DFT results

crystal; space group; system; functional; electronic density of states near the Fermi level (within about 0.2 eV) [states/eV per atom]
HgSnS₂ (100) surface; P1̄, no. 2; 11.2 Å thin film; PBEsol; 0.343
Nb2C; Pnma; (010) surface, 9.2 Å film; r2SCAN; 0.518
AuNb₄ (100) surface; C2/m, no. 12; 13.4 Å thin film; HSE06; 0.891
Ir₈Nb (110) surface; I4/mmm, no. 139; 5.8 Å thin film; HSE06; 0.837